Formula	Symmetry	Case	Theory	Remark	Result
pristine (001) facet of m-HfO2	-	F atom (bonded to B, and to Hf of the surface; F-B 1.57 Å, F-surface Hf 2.08 Å) of intact adsorbed BF3, coverage 0.95 × 10¹⁴ cm⁻²	HSE06 ΔSCF on r2SCAN+rVV10 geometries	its lab check passed, but had no case like this; the surface is metastable, as it has a lower form; partly dissociated, with a bond stretched by over 18%; at best metastable, as a reacted form is lower; a bond of the surface opens	F 1s binding energy (referenced to the vacuum level of the adsorbate-free surface, calibrated to one measured line) 692.51 eV
ZnSe	-	In_Zn, defect charge +1, carrier-phonon scattering not included	PBEsol (partly with r2SCAN force constants) + T-matrix and Boltzmann transport	the same calculation in r2SCAN missed its lab check on dopants that give free carriers; the defect's scattering is probably a little low	defect concentration at which κ_latt(300 K) is 10% below its defect-free value 7.9e+19 cm⁻³
the reaction IrO(Cp)* → IrO* + (Cp)* on Ir(100)	-	-	rev-vdW-DF2	-	dTS(Ir-C), breaking bond 2.28 Å; ν_imag of the transition state (magnitude, slab frozen) 136 cm⁻¹; q_ads(TS), net Bader charge -0.20 e; ZPE(TS) − ZPE(reactant state) -0.02 eV
heavily doped InGaZnO4 (R3m) in which 1.4×10²¹ vanadium atoms per cm³ replace 11.1% of the indium atoms	-	Ga/Zn layer-ordered crystal, periodic neutral dopants on Cs sites, pristine r2SCAN cell, no SOC	TASK on r2SCAN geometries	not checked against measurements; another form is close in energy, and other methods may prefer it; the relaxation didn't fully converge	vanadium character of the conduction band edge 2.5 %; CBM exchange splitting ΔEex (minority − majority) 0.014 eV
pre-reactive complex for the protonolysis reaction Zr(NH2)Cl3 + NH3 → Zr(NH2)2Cl2 + HCl in the gas phase	-	multiplicity = 1	r2SCAN-D4//ωB97X-D3(BJ)	not checked against measurements	relative enthalpy at 298 K (vs. separated reactants) -84.1 kJ mol⁻¹
layered hexagonal (held flat) AlN with Li on 12.5% of the cation sites and Ta on 12.5% of the cation sites	-	stress-free, one quasi-random Al36Li6Ta6N48 cell	r2SCAN+rVV10	not checked against measurements	a lattice parameter 3.348 Å; unit-cell parameter c 4.233 Å
ferroelectric Pca2_1 HfO2(001) film sandwiched between Zr(0001) electrodes under short-circuit conditions	-	single-domain film of 8 cation planes, atomically sharp contacts to hcp zirconium strained to match it, polarization with respect to the cubic fluorite phase	r2SCAN+rVV10	not checked against measurements; the electrode is strained by up to 7.1%; an electrode reconstructed	zero-field OOP polarization of the mid-film geometry (ref. cubic fluorite) 57.1 μC/cm2; electric displacement D at the film center 57.7 μC/cm2; εzz at the film center (relative to bulk at the same in-plane lattice) -0.1 %
(CH3)3CNH2 adsorbed on Ru(0001) precovered with hexafluoroacetylacetonate at 1.3 per nm²	-	1.59 nm² cell, hfac: hexafluoroacetylacetonate	rev-vdW-DF2	-	d(N_ads–Ru_surf), shortest 2.20 Å; maximum C–C bond distance in the adsorbate 1.54 Å; adsorbate C–N bond length 1.50 Å
B4C	Cm, monoclinic	Pt_i	HSE06	a lower state may be missing; this method missed its lab check	upper limit of the stable charge-state range 2 e; q_min (lowest stable charge state) -2 e
reactant complex of the gas-phase protolysis Ni(dmap)2 + CH3OH → Ni(CH3O)(dmap) + Hdmap	-	singlet; Hdmap: 1-dimethylamino-2-propanol, dmap: 1-dimethylamino-2-propoxide	PW6B95-D3(BJ)//ωB97X-D3(BJ)	not checked against measurements	relative enthalpy at 298 K (vs. separated reactants) -42.6 kJ mol⁻¹
amorphous InGaO_x (In/Ga = 1/1)	-	Ga atom (bonded to 5 O; to 4 O without the defect; 3.51 Å from the defect) at an O vacancy (charge 0; the missing O was bonded to 1 In and 2 Ga; nearest metals In at 1.3 Å, Ga at 1.6 Å, In at 3.5 Å, Ga at 3.5 Å and Ga at 3.5 Å)	r2SCAN	not checked against measurements; a learned potential made the glass; includes a lasting rearrangement of the glass; with the core hole its sign may differ	initial-state Ga 1s core-level binding energy shift relative to the Ga average in the defect-free film 0.48 eV; ΔEB(Ga 1s, initial state) with respect to the same site in the defect-free cell 0.06 eV
HfB2	P6/mmm, hexagonal	Na_Hf	r2SCAN	-	partial charge on sodium from Bader analysis 0.79 e; Na magnetic moment 0 Bohr magnetons; V_rel 0.9 Å3; shortest sodium-boron distance 2.51 Å; shortest sodium-hafnium distance 3.12 Å